{"formula": "potassium metaniobate", "sg": "Amm2, no. 38", "case": "biaxially strained by -1% in the (100) plane", "xc": "HSE", "calculated largest energy gap near the Fermi level [eV]": 3.150, "calculated HOMO-LUMO gap [eV]": 3.150}
{"formula": "TiSnSe4", "sg": "P-3m1", "xc": "DFT-LDA", "ΔE_f [eV/atom]": -0.71}
{"formula": "HfTi2N3(001)", "sg": "Immm, no. 71", "case": "film 13.7 angstroms in thickness", "xc": "GGA-PBEsol", "D(E) averaged from about 0.2 eV below to about 0.2 eV above E_F [states/eV per atom]": 0.364}
{"formula": "VMo3Te8", "sg": "Pm, no. 6", "case": "Br replacing Te (site 4 of 8), 1 of 16 replaced", "xc": "rVV10", "D(E) averaged from about 0.4 eV below to about 0.4 eV above E_F [states/eV per atom]": 0.427}
{"formula": "Hf2ZrCN2", "sg": "I4/mmm, no. 139", "case": "neutral missing Zr atom, 30-atom host supercell, chemical potentials taken from the elemental phases", "xc": "SevenNet-0 (machine-learned potential)", "E_form [eV]": 4.49}
{"formula": "Al6PN2As3", "sg": "P31m", "xc": "MACE-MPA-0 (machine-learned potential)", "G_H [GPa]": 35.18, "Hill Young's modulus E_H [GPa]": 93.95, "frequency of the highest optical mode at Γ in the computed cell [cm^-1]": 583.0, "alloy formation enthalpy from the P3m1 parent compounds Al2PAs and Al2NAs [meV per atom]": 19.48, "polycrystalline Poisson's ratio ν (Hill average)": 0.335, "empirical-model Hv [GPa]": 5.312}
{"formula": "MnIrBr6", "sg": "C2/c, no. 15", "xc": "rev-vdW-DF2", "cell volume per atom [Å³/atom]": 26.8}
{"formula": "Li3Ag3Sn2", "sg": "Pmm2, no. 25", "case": "Bi replacing Sn (site 1 of 2), 1 of 8 replaced", "xc": "r²SCAN+SOC", "D(E) averaged from about 0.4 eV below to about 0.4 eV above E_F [states/eV per atom]": 0.254}
{"formula": "zirconium(IV) molybdate", "sg": "P-3m1, no. 164", "case": "2D sheet, 1-layer-thick film", "xc": "r²SCAN+D3(BJ)", "calculated E_g [eV]": 3.71}
{"formula": "WMo(010)", "sg": "Imma, no. 74", "case": "film 8.9 angstroms in thickness", "xc": "GGA-PBE", "D(E) averaged from about 0.2 eV below to about 0.2 eV above E_F [states/eV per atom]": 0.784}
{"formula": "TaTiCN", "sg": "P4/mmm, no. 123", "case": "neutral missing Ti atom, 32-atom host supercell, chemical potentials taken from the elemental phases", "xc": "PET-OMat-S (machine-learned potential)", "E_form [eV]": 3.93}
{"formula": "KO3Cl(100)", "sg": "Pnma, no. 62", "case": "film 13.8 angstroms in thickness", "xc": "GGA-PBEsol", "EA [eV]": 1.20}
{"formula": "Mo4SSe7", "sg": "Cm, no. 8", "case": "2D sheet, 1-layer-thick film", "xc": "rev-vdW-DF2", "remark": "doubtful", "valence band maximum below the vacuum level [eV]": 5.52}
{"formula": "ICl3F12", "sg": "Cm, no. 8", "xc": "rev-vdW-DF2", "cell volume per atom [Å³/atom]": 15.4}
{"formula": "HgZnF4", "sg": "Cmmm", "xc": "PET-MAD-S 1.6 (machine-learned potential)", "ΔE_f [eV/atom]": -2.06}
{"formula": "Hf2Pd", "sg": "I4/mmm", "case": "(110) surface, 9.2 Å film", "xc": "GGA-PBEsol", "remark": "doubtful", "D(E) averaged from about 0.2 eV below to about 0.2 eV above E_F [states/eV per atom]": 0.842}